Simulation summary

1. CuAcO3 [Pm-3m]: r²SCAN bandgap calculated with spin–orbit coupling (SOC) 0.00 eV